Calculated properties

Calculations on the point defect S_O in indium gallium zinc oxide InGaZnO₄ (P2/m) (Ga/Zn row ordering, +1 charge state, spin-1/2, at the oxygen site with 2 Ga and 2 Zn neighbors at 2.03 Å on average, near-Cs symmetry) with DD-PBE0 on HSE06 geometries (remark: this charge is never the stable one) yield a total gallium spin population of -0.01 electrons, a total indium spin population of 0.00 electrons, a total oxygen spin population of 0.39 electrons, a total sulfur spin population of 0.57 electrons and a total zinc spin population of 0.05 electrons.